First-principles data

compound, space group, theory, ΔH_mix relative to CsIO₃ (R3m) and CsIS₃ (R3m) [meV atom⁻¹]
CsIS2O, Cm, HSE, 53.16